[r²SCAN] Sr2HF7 [P-3m1, No. 164]: theoretical density = 3.13 g/cm³, energy above the convex hull of competing phases = 118 meV per atom, crystal binding energy relative to isolated atoms = 3.99 eV per atom
[r²SCAN] spinel In2HgS4: theoretical density = 5.66 g/cm³, energy above the convex hull of competing phases = -27 meV per atom, crystal binding energy relative to isolated atoms = 3.08 eV per atom; vs lab value: density 5.79 g/cm³ (spinel)
[r²SCAN] Sc2BrCl2 [C2/m, No. 12]: theoretical density = 3.27 g/cm³, energy above the convex hull of competing phases = 33 meV per atom, crystal binding energy relative to isolated atoms = 4.25 eV per atom
[r²SCAN] LiBe6H13 [P21]: theoretical density = 0.77 g/cm³, energy above the convex hull of competing phases = 18 meV per atom
[PBE] Ru4BaSi2B2 [P-4, No. 81]: theoretical density = 7.27 g/cm³, energy above the convex hull of competing phases = 129 meV per atom, crystal binding energy relative to isolated atoms = 5.98 eV per atom, N(E_F) = 0.07 per eV per atom
[r²SCAN] Zr2MgN [R-3m, No. 166]: theoretical density = 5.08 g/cm³, energy above the convex hull of competing phases = 62 meV per atom, crystal binding energy relative to isolated atoms = 5.44 eV per atom, N(E_F) = 0.66 per eV per atom
[r²SCAN] FeBaH8 [I-4m2, No. 119], no spin: theoretical density = 3.60 g/cm³, crystal binding energy relative to isolated atoms = 2.77 eV per atom
[r2SCAN+D3] MgOHBr [P6_3mc, No. 186]: theoretical density = 3.63 g/cm³, energy above the convex hull of competing phases = 32 meV per atom